DFT results

According to TPSS, trigonal BaO9Sr2Ti3 in P3m1, No. 156 (remark: doubtful: it includes the strain energy of another functional's geometry) has a mixing energy relative to BaTiO3 and SrTiO3 in the R3m structure of 4.750 meV/atom.

According to r²SCAN, rhombohedral BaO6SrTi2 in R3m, No. 160 (remark: doubtful: it includes the strain energy of another functional's geometry) has a mixing energy relative to BaTiO3 and SrTiO3 in the R3m structure of 8.528 meV/atom.

At the LDA level, trigonal Ba2O9SrTi3 in P3m1, No. 156 (remark: doubtful: it includes the strain energy of another functional's geometry) shows a mixing energy relative to BaTiO3 and SrTiO3 in the R3m structure of 5.317 meV/atom.